Computed values

TiAg2 in P6/mmm
functional: DFT (LDA)
near-Fermi-level density of states (DOS, window half-width ≈ 0.2 eV): 0.785 states/eV per atom
⟨vF⟩: 4.015 10⁵ m/s
Hill-averaged shear modulus GH: 46.62 GPa
Hill-averaged Young's modulus: 126.5 GPa
elastic stiffness c11: 239.0 GPa
elastic stiffness c12: 136.0 GPa

Ta4Cr3 in P6/mmm, +1.2% uniaxial strain along [0001]
functional: DFT (PBEsol)
near-Fermi-level density of states (DOS, window half-width ≈ 0.2 eV): 0.772 states/eV per atom
total energy per atom referenced to zero strain: 2.109 meV per atom
stress along the uniaxial loading direction (positive for tension): 3.894 GPa

ZrFeNiSi2 in I-4m2
functional: optPBE-vdW
lowest zone-center optical phonon frequency (negative if imaginary): 155.7 cm⁻¹

NiWF6 in R-3
functional: MGGAC
magnetic moment: 0.00 μB per atom

half-Heusler TiFeTe
functional: hybrid DFT (HSE06)
calculated electronic band gap: 2.07 eV

MgHg3SeTe3 in R3m, +1.6% biaxial (0001) strain at constant perpendicular cell length
functional: r²SCAN+D3(BJ)-ATM
total energy per atom referenced to zero strain: 5.108 meV per atom
average in-plane stress (tensile positive): 1.493 GPa

ZrIn2Ga in I4/mmm
functional: DFT (r2SCAN)
unit-cell parameter a: 4.106 Å
unit-cell parameter c: 9.786 Å
density ρ: 7.862 g/cm^3
⟨dNN⟩: 2.903 Å

Sr3Sc2O5S in P4/mmm
functional: MACE-MPA-0 (machine-learned potential)
elastic stiffness c44: 16.51 GPa
VRH Poisson's ratio: 0.349

Cs2SeI4 in I4/mmm, (001)-plane biaxial strain: +2.4%
functional: DFT (r2SCAN)
remark: without LO-TO splitting
highest optical phonon frequency at Γ: 136 cm⁻¹

PbHg2S3 (lead mercury sulfide) in Cc
functional: DFT (PBEsol)
remark: doubtful: the cell's symmetry or starting geometry may have kept it from a lower structure
calculated direct gap Eg,dir: 1.322 eV

La2In2TeSe3 in Pm
functional: hybrid DFT (HSE06)
formation energy from the elements: -1.48 eV per atom

TiZr2Se3S3 in P1
functional: r²SCAN+D3(BJ)
hole effective mass (harmonic mean over directions): 0.514 m_0

SnSi2C3 in Imm2
functional: PET-OMAD-S (machine-learned potential)
mean atomic volume: 12.0 Å3/atom

Co2HfSi2 in I4/mmm
functional: DFT (r2SCAN)
lowest zone-center optical phonon frequency (negative if imaginary): 142.4 cm⁻¹

Ba2SrIn2As4 (barium strontium indium arsenide) in C2/m
functional: DFT (r2SCAN)
formation energy from the elements: -1.06 eV per atom

Hf3Zn2In intermetallic in P4/mmm, ε = +1% along [001], all other strain components zero
functional: hybrid DFT (HSE06)
remark: without LO-TO splitting
highest optical phonon frequency at Γ: 178 cm⁻¹